Computed values

Compound & Symmetry & Case & Functional & Result \\
\hline
Ba$_3$GeTe$_5$ & #140 & - & hybrid DFT (HSE06) & calculated minimum direct energy gap 0.39 eV; calculated E$_{gap}$ with SO coupling 0.39 eV \\
YSi & #63 & - & DFT (r2SCAN) & volume 22 Å^3/atom \\
Sn$_2$(AsO$_4$)(PO$_4$)(OH)$_2$·2H$_2$O & #1 & - & DFT (r2SCAN) & volume 10 Å^3/atom \\
Hf$_3$Sn & #194 & (10-10) face & DFT-PBEsol & surface energy γ 1.6 J/m^2 \\